DFT results

| compound | space group | theory | enthalpy of mixing ΔH_mix from the Fm-3m end members TaB and NbB [meV/atom] |
|---|---|---|---|
| ordered Ta0.5Nb0.5B | No. 123 | RPA@r2SCAN | -17.94 |